First-principles data

Ga2CuBa (space group Cmcm)
functional: DFT (PBEsol)
formation energy: -0.38 eV per atom

Pb2Pd6Sc (space group P-62m)
functional: DFT (PBEsol)
formation energy: -0.42 eV per atom

CsIF (space group I4/mmm)
functional: r2SCAN+SOC
remark: doubtful: it includes the strain energy of another functional's geometry
formation energy: -2.01 eV per atom

Al8Pt2Rh3Ir3 (space group Fmm2)
functional: PET-OMat-S (machine-learned potential)
formation energy: -0.98 eV per atom

AgCu2GaS4 (space group Pmn21)
functional: SevenNet-0 (machine-learned potential)
formation energy: -0.32 eV per atom

Al3CuPd2La3 (space group P-62m)
functional: DFT (PBEsol)
formation energy: -0.66 eV per atom

ZnCd4Se5 (space group I-4)
functional: PBEsol+D3(BJ)
remark: doubtful: it includes the strain energy of another functional's geometry
formation energy: -0.46 eV per atom

CsRb3Pb4Br12 (space group Im-3m)
functional: PET-OMAD-S (machine-learned potential)
formation energy: -1.34 eV per atom

RuTiScLaO6 (space group R3)
functional: DFT-LDA
remark: doubtful: it includes the strain energy of another functional's geometry
formation energy: -3.05 eV per atom

AlTi2HfN (space group Cmcm)
functional: r2SCAN+SOC
remark: doubtful: it includes the strain energy of another functional's geometry
formation energy: -1.08 eV per atom

ZrAl2PbO6 (space group P-3m1)
functional: DFT (PBEsol)
formation energy: -2.56 eV per atom

Pb6Se5S (space group P-62m)
functional: MACE-MPA-0 (machine-learned potential)
formation energy: -0.52 eV per atom

BaBi2O4 (space group C2/m)
functional: r2SCAN+rVV10
remark: doubtful: it includes the strain energy of another functional's geometry
formation energy: -1.91 eV per atom

Li7Mg5Ni4Ag2 (space group Cm)
functional: r2SCAN meta-GGA
formation energy: 0.03 eV per atom

Nb2PdTeSe5 (space group Cm)
functional: r2SCAN meta-GGA
remark: doubtful: it includes the strain energy of another functional's geometry
formation energy: -0.76 eV per atom

CoSr3C3P3 (space group P63/m)
functional: r2SCAN meta-GGA
formation energy: -0.33 eV per atom

Y2Co3Rh (space group R-3m)
functional: r2SCAN meta-GGA
remark: not the ground state; doubtful
formation energy: -0.34 eV per atom

Ta3Si (space group I-4)
functional: r2SCAN meta-GGA
formation energy: -0.45 eV per atom
measured: Ta3Si (P42/n): formation enthalpy -37 kcal/mol (298 K)

Ga3AlSe6 (space group Cm)
functional: PET-MAD-S 1.6 (machine-learned potential)
formation energy: -0.77 eV per atom

AlPt5Mg4 (space group P4/mmm)
functional: HSE06 hybrid DFT
remark: doubtful: it includes the strain energy of another functional's geometry
formation energy: -1.04 eV per atom

Co2ZnSi (space group P4/mmm)
functional: DFT-LDA
remark: doubtful: it includes the strain energy of another functional's geometry
formation energy: -0.40 eV per atom

GaLiSeS (space group I212121)
functional: r2SCAN meta-GGA
formation energy: -1.13 eV per atom

HgCd3Sn4Se8 (space group R3m)
functional: r2SCAN+D3(BJ)
formation energy: -0.35 eV per atom

Ga4RhLaSi2 (space group P4/mmm)
functional: HSE06 hybrid DFT
formation energy: -0.59 eV per atom

BiSbSe2Te (space group P21/m)
functional: DFT-LDA
formation energy: -0.24 eV per atom

CdZnLi8N4 (space group P2/m)
functional: vdW-DF-C09
remark: doubtful: it includes the strain energy of another functional's geometry
formation energy: -0.54 eV per atom

Nb2HfSe6 (space group C2/m)
functional: r2SCAN+SOC
remark: doubtful: it includes the strain energy of another functional's geometry
formation energy: -1.13 eV per atom

CuCo5Ti4 (space group P4/mmm)
functional: DFT (PBEsol)
formation energy: -0.33 eV per atom

RbK3ZnP2 (space group R3m)
functional: DFT (PBEsol)
formation energy: -0.37 eV per atom

ZnTi4Ge7 (space group I-4m2)
functional: r2SCAN meta-GGA
formation energy: -0.42 eV per atom

Ni4PtFe2Mn (space group Amm2)
functional: r2SCAN meta-GGA
formation energy: -0.19 eV per atom

Co2La2Mg3 (space group C2/m)
functional: DFT (PBEsol)
formation energy: -0.04 eV per atom